Computed values

elemental tantalum (space group Im-3m), interstitial carbon atom at the 71° 1/2⟨111⟩ dislocation (mixed character), b = 1/2⟨111⟩, line direction ⟨111⟩, slip plane (110), defect spacing of 8.5 Å along the line by DFT-PBEsol -> C nearest-neighbour distance at the dislocation core 2.12 angstrom, Löwdin Q(C), core site -0.66 e, distance from the dislocation core center to the most stable site 2.8 angstrom, excess Voronoi volume of its most stable site in the clean dislocation core 2.8 %